Computed values

- non-crystalline strontium aluminum hafnium oxynitride (Sr$_{0.42}$Al$_{0.32}$Hf$_{0.26}$O$_{0.981}$N$_{0.293}$): r2SCAN (remark: a learned potential made the glass) static dielectric constant 12.8
- amorphous Hf52Nb37Ta11 oxide: r2SCAN (remark: a learned potential made the glass) static dielectric constant 19.4
- amorphous Al59Sc34Hf7 oxide: r2SCAN+rVV10 (remark: a learned potential made the glass) density 3.984 g/cm³, Young's modulus 145 GPa, mean coordination of the cations 5.18, mean bond length 1.958 Å, formation energy -3.45 eV/atom
- non-crystalline hafnium zirconium silicon oxynitride (Hf$_{0.55}$Zr$_{0.25}$Si$_{0.2}$O$_{1.263}$N$_{0.491}$): r2SCAN (remark: a learned potential made the glass) static dielectric constant 19.1
- amorphous Ga32In24Sn24Zn20 oxide: r2SCAN+rVV10 (remark: a learned potential made the glass) density 6.123 g/cm³, Young's modulus 117 GPa, mean coordination of the cations 5.10, mean bond length 2.029 Å, formation energy -1.82 eV/atom
- amorphous Ga37Sn30Zr22Zn11 oxide: r2SCAN with HSE06's shift (remark: a learned potential made the glass) refractive index at 633 nm 2.021
- non-crystalline silicon boron oxynitride (Si$_{0.65}$B$_{0.35}$O$_{0.875}$N$_{0.633}$): r2SCAN+rVV10 (remark: a learned potential made the glass) density 2.296 g/cm³, Young's modulus 98.6 GPa, mean coordination of the cations 3.58, mean bond length 1.603 Å, formation energy -1.95 eV/atom
- non-crystalline Se$_{0.51}$Ge$_{0.21}$Sb$_{0.18}$As$_{0.1}$: a learned potential density 4.731 g/cm³, number density 33.54 atoms/nm³, mean coordination 2.787